vdW-DF2 gives Gd2CoAl4Ge2 (001) [I4/mmm, no. 139] (9.7 Å film) a work function Φ of 2.99 eV.
HSEsol predicts that the (110) surface of BaSrAl2 [Cmcm] (8.8 Å film) has a work function Φ of 2.80 eV.
r2SCAN gives IrB3 (11-20) [P63/mmc, no. 194] (5.8 Å film) a work function Φ of 5.54 eV.
r2SCAN+D3(BJ) gives TaRhSi (100) [Pnma, no. 62] (9.5 Å film) a work function Φ of 4.78 eV.
HSE03 predicts that Pd4Au2Cu5 (100) [C2/m, no. 12] (12.8 Å film) has a work function Φ of 4.69 eV.
BLYP gives Ti3FeIr2 (101) [P4/mmm, no. 123] (11.2 Å film) a work function Φ of 2.73 eV.
HSE06 gives the (10-10) surface of Sc4Pd2AuGa [R-3m] (5.4 Å film) a work function Φ of 3.41 eV.
PBEsol gives Ca3Ag3As2Sb (10-10) [P-62m, no. 189] (18.7 Å film) a work function Φ of 2.31 eV.
HSEsol predicts that LaGa3 (100) [C2/m, no. 12] (10.9 Å film) has a work function Φ of 3.74 eV.
r2SCAN+SOC predicts that the (11-20) surface of CuGeAsS [R3m] (5.7 Å film) has a work function Φ of 5.25 eV.
PBEsol predicts that the point defect Sb_Se (site 4 of 6) in a sheet of PdZrWSe6 (1 in 18) (remark: doubtful) has a work function Φ of 5.27 eV.
WC predicts that a (100) surface slab of LaAgAsF (about 8 Å thick (on the ordered crystal's own axes), with H for the outermost F) has a work function Φ of 3.59 eV.
HSE06 gives the (100) surface of Nb7Mo [I4/mmm] (6.9 Å film) a work function Φ of 4.72 eV.
rev-vdW-DF2 predicts that the (11-20) surface of YNi2Ga [R-3m] (12.3 Å film) has a work function Φ of 4.32 eV.
PBEsol gives MnAu4Ag (101) [P4/mmm, no. 123] (6.3 Å film) (remark: not the ground state) a work function Φ of 4.93 eV.
vdW-DF3-opt2 gives the (10-10) surface of Hf2NbC3 [P-3m1] (11.1 Å film) a work function Φ of 3.98 eV.
BLYP predicts that IrPd8 (001) [I4/mmm, no. 139] (7.7 Å film) has a work function Φ of 4.78 eV.
SOGGA gives Rh6CuAl5 (010) [Cmmm, no. 65] (6.3 Å film) a work function Φ of 4.88 eV.
HSE06 gives Nb2CuZn3 (10-10) [P63/mmc, no. 194] (8.7 Å film) a work function Φ of 3.75 eV.
r2SCAN gives YRh2Zn2 (101) [P4/mbm, no. 127] (11.2 Å film) a work function Φ of 3.37 eV.
r2SCAN+D3(BJ)-ATM gives IrSbAs (110) [P21/c, no. 14] (8.5 Å film) a work function Φ of 4.66 eV.
r2SCAN predicts that Sc4HfAl2 (10-11) [R-3m, no. 166] (4.1 Å film) has a work function Φ of 3.41 eV.
LDA gives BaIr2BAs (100) [I4mm, no. 107] (9.9 Å film) a work function Φ of 3.92 eV.
PBEsol gives LaRh4Ge2 (100) [P42/mnm, no. 136] (11.6 Å film) a work function Φ of 4.57 eV.